First-principles data

At the PBEsol+DMFT level, La3Pt2Pd2Ge4 (Immm) shows a largest lasting moment of a d shell in the paramagnet of 0.027 μB and a largest instantaneous moment of a d shell of 0.760 μB.
At the optB88-vdW level, NbNi2 (P63/mmc) (remark: doubtful: it includes the strain energy of another functional's geometry) shows a formation energy of -0.2 eV per atom.
At the N12 level, Pd2PtNiS8 (C2/m) (remark: doubtful: it includes the strain energy of another functional's geometry) shows a formation energy of -0.1 eV per atom.
According to PBEsol, Ni on the Cu site in spinel GeCu2O4 (1/8 substitution) (remark: not the ground state; doubtful: it relaxed to a cell whose proportions differ from the given one's by over 8%) has a density of states within about 0.4 eV of the Fermi level of 0.313 states/eV per atom, a spin polarisation near the Fermi level of -21.41 %, a net spin moment of the cell of 8.037 μB and a largest spin moment on one atom of 1.347 μB.
According to HSE06, S on the Te site in Ag2Al2Se3Te (C2) (1/4 substitution) has a calculated widest gap near the Fermi level of 2.252 eV and a calculated gap between filled and empty levels of 2.252 eV.
At the HSE06 level, the (110) face of InAlSe2 (P-1) (14.1 Å slab) shows an electron affinity of 3.8 eV.
According to HSE06+D3(BJ), Cu on the Hg site in HgAt2 (P42/nmc) (1/8 substitution) (remark: doubtful: it includes the strain energy of another functional's geometry) has a substitution energy of 1.2 eV.
According to PBEsol, a neutral O interstitial in AuAg12Sn6 (R-3) (38-atom cell, from the pure elements) has a formation energy of 0.3 eV.
According to OFR2, Ti5Al (Cmmm) has a calculated band gap of 0.0 eV.
At the SG4 level, S on the As site (site 2 of 2) in In4P2AsSb (Cm) (1/4 substitution) shows a substitution energy of -0.1 eV.
According to r²SCAN, Ag substituting for Mg (12-fold site) in Mg2Si (Pnma) (1 in 16) has a density of states within about 0.4 eV of the Fermi level of 0.216 states/eV per atom.
At the RS-DDH level, Rh on the Se site in 2H beta-GaSe (1/16 substitution) (remark: doubtful) shows a net spin moment of the cell of 0.500 μB and a largest spin moment on one atom of 0.089 μB.
According to MACE-MPA-0 (machine-learned potential), Pd8AuSn2 (Immm) has a volume of 17 Å³ per atom.
According to HSE06+D3, CaB2N3H13 (P21/c) has a lattice constant a of 10.11 Å and a β of the conventional cell of 117.4 °.
At the rVV10 level, Ga6Se5S (Cm) shows a volume of 25 Å³ per atom.
At the HSE06 level, Te substituting for P in SrGaP (Pnma) (1 in 8) shows a calculated gap between filled and empty levels of 0.000 eV.